Computed values

According to PET-OMat-S (machine-learned potential), MnTiSrBaSe6 (#156) (remark: doubtful: the cell and its end members may not have kept one structure) has a mixing enthalpy with respect to P-3m1 Ba2TiMnSe6 and P-3m1 Sr2TiMnSe6 of 1.669 meV atom⁻¹.